Computed values

the aqueous reaction CH3C(O)OOH + Ge(GeH3)3(OGeH3) → CH3COOH + Ge(GeH3)2(OGeH3)2, undissociated molecules at 1 mol/L in pure water, no explicit solvent by LC-ωPBE-D3(BJ)/SMD//B3LYP-D4 (remark: checked against only a few measurements) => ΔrG(25 °C) -367.7 kJ mol⁻¹
aqueous reaction H2O + C6H10O3Si2 (SMILES O[Si](O)(O[SiH3])c1ccccc1) → SiH3(OH) + C6H8O3Si (SMILES O[Si](O)(O)c1ccccc1), 1 molar in pure water, molecules treated as undissociated, explicit solvent omitted by ωB97M-V/SMD//B3LYP-D4 (remark: checked against only a few measurements) => ΔrG(25 °C) 5.7 kJ mol⁻¹, reaction energy (electronic, no ZPE or thermal corrections) 20.5 kJ mol⁻¹
reaction HCl + Al(OH)2(AsH2)(H2O) → AsH3 + AlCl(OH)2(H2O) in aqueous solution, 1 molar in pure water, molecules treated as undissociated, explicit solvent omitted by ωB97M-V/C-PCM//B3LYP-D4 (remark: checked against only a few measurements) => ΔrG(25 °C) -119.0 kJ mol⁻¹
reaction H2O + Si(OH)3(SiH2SiH3) → Si(OH)4 + Si2H6 in aqueous solution, 1 molar in pure water, molecules treated as undissociated, explicit solvent omitted by r²SCAN-D4/SMD//B3LYP-D4 (remark: checked against only a few measurements) => ΔrG(25 °C) -121.6 kJ mol⁻¹
the aqueous reaction NH2OH + Si2H6 → SiH2(ONH2)(SiH3) + H2, undissociated molecules at 1 mol/L in pure water, no explicit solvent by LC-ωPBE-D3(BJ)/SMD//B3LYP-D4 (remark: checked against only a few measurements) => ΔrG(25 °C) -34.0 kJ mol⁻¹
reaction Cl2 + SiH2(GeH3)2 → SiH2Cl(GeH3) + GeH3Cl in aqueous solution, 1 molar in pure water, molecules treated as undissociated, explicit solvent omitted by r²SCAN-D4/SMD//B3LYP-D4 (remark: checked against only a few measurements) => ΔrG(25 °C) -323.9 kJ mol⁻¹
reaction CH3C(O)OOH + SiF3(Ge(GeH3)3) ⟶ CH3COOH + SiF3(OGe(GeH3)3) (aqueous), 1 molar in pure water, molecules treated as undissociated, explicit solvent omitted by ωB97M-V/C-PCM//B3LYP-D4 (remark: checked against only a few measurements) => ΔrG(25 °C) -449.4 kJ mol⁻¹
reaction CH3C(O)OOH + Si(OH)3(SbH2) → CH3COOH + Si(OH)3(OSbH2) in aqueous solution, 1 molar in pure water, molecules treated as undissociated, explicit solvent omitted by PBE0-D3(BJ)/SMD//B3LYP-D4 (remark: checked against only a few measurements) => ΔrG(25 °C) -413.6 kJ mol⁻¹
reaction HF + Al(OH)2(AsH2)(H2O) → AsH3 + AlF(OH)2(H2O) in aqueous solution, 1 molar in pure water, molecules treated as undissociated, explicit solvent omitted by ωB97M-V/SMD//B3LYP-D4 (remark: checked against only a few measurements; the continuum hydrates HF too weakly) => ΔrG(25 °C) -142.4 kJ mol⁻¹, reaction energy (electronic, no ZPE or thermal corrections) -135.2 kJ mol⁻¹
reaction SiH2(CH3)2 + H2O → SiH(OH)(CH3)2 + H2 in aqueous solution, 1 molar in pure water, molecules treated as undissociated, explicit solvent omitted by PBE0-D3(BJ)/SMD//B3LYP-D4 (remark: checked against only a few measurements) => ΔrG(25 °C) -65.4 kJ mol⁻¹
Si(OH)(CH3)2(OSi(OH)3) + H2O2 → Si(OH)(CH3)2(OOH) + Si(OH)4 (in water), 1 molar in pure water, molecules treated as undissociated, explicit solvent omitted by r²SCAN-D4/SMD//B3LYP-D4 (remark: checked against only a few measurements) => ΔrG(25 °C) 16.3 kJ mol⁻¹
aqueous reaction CH3C(O)OOH + H16GeSi9 (SMILES [SiH2]1[SiH]2[SiH2][SiH]3[SiH2][SiH]1[SiH2][SiH]([SiH2]2)[GeH2]3) → CH3COOH + H16GeOSi9 (SMILES [O]1[GeH2][SiH]2[SiH2][SiH]3[SiH2][SiH]1[SiH2][SiH]([SiH2]3)[SiH2]2), 1 molar in pure water, molecules treated as undissociated, explicit solvent omitted by ωB97M-V/C-PCM//B3LYP-D4 (remark: checked against only a few measurements) => ΔrG(25 °C) -392.3 kJ mol⁻¹
the aqueous reaction HCl + Si(OH)3(OIn(OH)2(H2O)) → Si(OH)4 + InCl(OH)2(H2O), undissociated molecules at 1 mol/L in pure water, no explicit solvent by ωB97M-V/SMD//B3LYP-D4 (remark: checked against only a few measurements) => ΔrG(25 °C) -77.6 kJ mol⁻¹, reaction energy (electronic, no ZPE or thermal corrections) -67.2 kJ mol⁻¹
H2O(aq) + Al(OH)2(NHAlF2(H2O))(H2O)(aq) → Al(OH)2(NH2)(H2O)(aq) + AlF2(OH)(H2O)(aq), 1 molar in pure water, molecules treated as undissociated, explicit solvent omitted by ωB97M-V/C-PCM//B3LYP-D4 (remark: checked against only a few measurements) => ΔrG(25 °C) -25.2 kJ mol⁻¹
HCl(aq) + In(OH)2(NHInF2(H2O))(H2O)(aq) → In(OH)2(NH2)(H2O)(aq) + InF2Cl(H2O)(aq), 1 molar in pure water, molecules treated as undissociated, explicit solvent omitted by ωB97M-V/C-PCM//B3LYP-D4 (remark: checked against only a few measurements) => ΔrG(25 °C) -65.3 kJ mol⁻¹
the aqueous reaction H3PO4 + Zn(OH)(TeH)(H2O)2 → Zn(OH)(OP(O)(OH)2)(H2O)2 + TeH2, undissociated molecules at 1 mol/L in pure water, no explicit solvent by DLPNO-CCSD(T)/CBS//B3LYP-D4 plus ωB97M-V/SMD solvation (remark: checked against only a few measurements) => ΔrG(25 °C) -0.4 kJ mol⁻¹